compound; symmetry; system; theory; remark; equilibrium activation energy Q for diffusion via Os vacancies in the Os-rich limit, measured from its lowest-energy site [eV]; equilibrium activation energy for diffusion by the Os vacancy mechanism, relative to its most stable site (Al-rich limit) [eV]
OsAl; Pm3̄m; molybdenum impurity atoms dissolved, chemical potentials bounded by the elemental phases or spontaneous vacancy formation, competing compounds not considered; optB86b-vdW on r2SCAN geometries; "the same calculation in r2SCAN missed its lab check; this route is in doubt"; 5.01; 3.22